DFT results

Within DFT-r2SCAN, Mn₅Al₂Si₃ (space group Cmmm) is found to have an E_form of -0.29 eV atom⁻¹. Within r2SCAN+U, Li₂Mn₃GeO₆ (space group P3̄1m) is found to have an E_form of -1.98 eV atom⁻¹. Within r2SCAN+rVV10, TlPb2BiO4 (space group Cmm2) is found to have an E_form of -1.18 eV atom⁻¹. Cr2Sn2S5 (space group C2/m) was studied in r2SCAN+rVV10, where its E_form equals -0.76 eV atom⁻¹. Within DFT-r2SCAN, Mn₁₃Pd₇Zn (space group C2) is found to have an E_form of -0.36 eV atom⁻¹. Within DFT-r2SCAN, Y3ScP4 (space group Pm-3m) is found to have an E_form of -1.79 eV atom⁻¹. Within DFT-r2SCAN, MgAu₄Al₃ (space group R3) is found to have an E_form of -0.40 eV atom⁻¹. Ac₂PdSiO₆ (space group P2₁/c) was studied in DFT-r2SCAN, where its E_form equals -2.96 eV atom⁻¹. Within DFT-r2SCAN, Ni2RhIn3 (space group Cmmm) is found to have an E_form of -0.29 eV atom⁻¹. Within DFT-r2SCAN, Li₂GeIrO₆ (space group P2/c) is found to have an E_form of -1.50 eV atom⁻¹. corundum-type Ti₂O₃ (space group R3̄c) was studied in DFT-r2SCAN, where its E_form equals -3.18 eV atom⁻¹. Experiment gives Ti2O3 (R-3c) a formation enthalpy of -1520.8 kJ/mol (s-A (low-temperature), 298 K). Within r2SCAN+U, ZnPdV₂O₆ (space group Cm) is found to have an E_form of -1.95 eV atom⁻¹. Within DFT-r2SCAN, YIn₂N₃ (space group Cmc2₁) is found to have an E_form of -0.63 eV atom⁻¹. Cu₂CrVO₄ (space group P2/m) was studied in DFT-r2SCAN, where its E_form equals -1.81 eV atom⁻¹. Within r2SCAN+U, NaMnO₂ (space group P2₁/c) is found to have an E_form of -2.02 eV atom⁻¹. Ta₂Ru₃ (space group Pnma) was studied in DFT-r2SCAN, where its E_form equals -0.43 eV atom⁻¹. rutile GeO₂ (space group P4₂/mnm) was studied in DFT-r2SCAN, where its E_form equals -1.82 eV atom⁻¹. Measurements on it find a formation enthalpy of -580.2 kJ/mol (crII, 298.15 K). Within r2SCAN+rVV10, TeO (space group P2₁) is found to have an E_form of -0.81 eV atom⁻¹. Fe₃GaAl₂ (space group C2/m) was studied in DFT-r2SCAN, where its E_form equals -0.21 eV atom⁻¹. Within r2SCAN+rVV10, CdOI₂ (space group P1̄) is found to have an E_form of -0.65 eV atom⁻¹. Within r2SCAN+rVV10, Ge3Se7 (space group P-1) is found to have an E_form of -0.23 eV atom⁻¹. Within r2SCAN+rVV10, YAl₃Se₆ (space group P2) is found to have an E_form of -1.26 eV atom⁻¹. ZrRu₂O₇ (space group P2/c) was studied in r2SCAN+rVV10, where its E_form equals -1.87 eV atom⁻¹. ZnCrTiSe₃S (space group P4₁) was studied in HSE06+D3, where its E_form equals -1.14 eV atom⁻¹. La₄AsO₂ (space group P3m1) was studied in r2SCAN+rVV10, where its E_form equals -2.19 eV atom⁻¹. Within DFT-r2SCAN, Ti₃Nb₂Mn₅ (space group Cm) is found to have an E_form of -0.08 eV atom⁻¹. Mg₄SnO₅ (space group I4) was studied in r2SCAN+rVV10, where its E_form equals -2.48 eV atom⁻¹. Within DFT-r2SCAN, Zn₃Be₃Se₄S₂ (space group Cm) is found to have an E_form of -0.95 eV atom⁻¹. Within r2SCAN+rVV10, Mo₄Te₃ (space group Pmm2) is found to have an E_form of -0.09 eV atom⁻¹. Nb2OTe2 (space group P21/m) was studied in r2SCAN+rVV10, where its E_form equals -1.15 eV atom⁻¹. Fe₂MnAl (space group I4/mmm) was studied in DFT-r2SCAN, where its E_form equals -0.10 eV atom⁻¹. Within DFT-r2SCAN, Cu₃InO₃ (space group I4₁32) is found to have an E_form of -0.78 eV atom⁻¹.